Computed values

Calculations on the reaction Mo(PhEt)(PhEt·H)* + H2 → MoH(PhEt)(PhEt·H)* + H* (with that H on an atom that held the fragment) on methylated amorphous SiO2 (a model of SiOCH), with 2.8 Si-CH3 and 1.4 OH per nm², carrying the product of O-H* + Mo(PhEt)2 → O-Mo(PhEt)(PhEt·H)* (in-plane cell area 1.45 nm²) with rev-vdW-DF2//r2SCAN+rVV10 (remark: not checked against measurements; a product has no bond to the surface, and might desorb; one patch of a glass that a learned potential made; other bonds change too; the precursor's own reaction is doubtful; the slab may have a lower form) yield a reaction energy from the separated reactants to the adsorbed products of -0.20 eV.